DFT results

C<sub>4</sub>H<sub>8</sub>Br<sub>4</sub>O<sub>2</sub>Sn in Pbcn
functional: r2SCAN+rVV10
V<sub>zz</sub>(Sn): -9.84 ×10²¹ V/m²
EFG asymmetry (Sn): 0.75
V<sub>zz</sub>(O): -20.3 ×10²¹ V/m²
EFG asymmetry (O): 0.49
O quadrupolar coupling constant C<sub>Q</sub> (absolute value): 12.5 MHz
frequency of the uppermost O NQR line: 3.61 MHz

As<sub>2</sub>O<sub>8</sub>PbTh in C2/m
functional: r²SCAN
V<sub>zz</sub>(Pb): -18.5 ×10²¹ V/m²
EFG asymmetry (Pb): 0.44
V<sub>zz</sub>(Th): -52.7 ×10²¹ V/m²
EFG asymmetry (Th): 0.34
Th quadrupolar coupling constant C<sub>Q</sub> (absolute value): 3960 MHz
frequency of the uppermost Th NQR line: 1162 MHz

Nb<sub>2</sub>Ta<sub>2</sub>Ti<sub>3</sub> in C2/m
functional: r²SCAN
V<sub>zz</sub>(Ta): 6.72 ×10²¹ V/m²
EFG asymmetry (Ta): 0.24
Ta quadrupolar coupling constant C<sub>Q</sub> (absolute value): 515 MHz
frequency of the uppermost Ta NQR line: 110 MHz
V<sub>zz</sub>(Nb): -1.58 ×10²¹ V/m²
EFG asymmetry (Nb): 0.59

La2YCu2Ga2 in R-3m
functional: r²SCAN
V<sub>zz</sub>(La): 7.26 ×10²¹ V/m²
EFG asymmetry (La): 0.00
La quadrupolar coupling constant C<sub>Q</sub> (absolute value): 36.2 MHz
frequency of the uppermost La NQR line: 7.75 MHz
V<sub>zz</sub>(Y): 0.21 ×10²¹ V/m²
EFG asymmetry (Y): 0.00